Q: What does r2SCAN+rVV10 give for the (001) surface plane of La<sub>3</sub>Pd<sub>4</sub>In<sub>7</sub> intermetallic (space group C2/m, No. 12)?
A: The work function Φ is 3.97 eV.

Q: What does r2SCAN+rVV10 give for the (331) surface plane of ScNbRu<sub>2</sub> intermetallic (space group Fm-3m, No. 225)?
A: The work function Φ is 3.97 eV.

Task: estimate the r²SCAN result for the (332) surface plane of Zr<sub>4</sub>CuP (zirconium copper phosphide) (space group P4/mcc, No. 124).
Answer: work function Φ 3.84 eV

Q: What does r²SCAN give for the (150) surface of Y6Mg5Sn (space group Cmmm)?
A: The work function Φ is 3.30 eV.

Task: estimate the r²SCAN result for the (310) surface of Ta3Pd (space group Pm-3n).
Answer: work function Φ 4.08 eV

Q: What does r²SCAN give for the (100) surface plane of Sr<sub>2</sub>Pd<sub>2</sub>In intermetallic (space group C2/c, No. 15)?
A: The work function Φ is 2.70 eV.

Task: estimate the r²SCAN result for the (121) surface plane of Ta<sub>2</sub>V<sub>3</sub>Si<sub>3</sub> (tantalum vanadium silicide) (space group Ibam, No. 72).
Answer: work function Φ 4.47 eV

Task: estimate the r2SCAN+rVV10 result for the (103) surface of Ta5Mo (space group P4/mmm).
Answer: work function Φ 4.91 eV